Calculated properties

LAK on r²SCAN geometries gives an O atom (of a hydroxyl; neighbours In at 2.17 Å (which has 6 O), In at 2.19 Å (3 O); H at 1.048 Å; 1.05 Å from the defect) at interstitial H (charge -1; as a hydroxyl; nearest metals Ga at 2.2 Å, In at 2.6 Å, In at 2.6 Å, Zn at 2.9 Å and In at 3.4 Å) in amorphous phase of InGaZnO<sub>4</sub> (270 K/ps quench) (remark: such values missed their lab check; a learned potential made the glass; it may ionize in a larger cell; metals trap two of the electrons, and in HSE06 such forms are almost never as stable as charge +1) a quadrupole coupling C_Q of ¹⁷O of 3.51 MHz and a field-gradient asymmetry η of 0.84.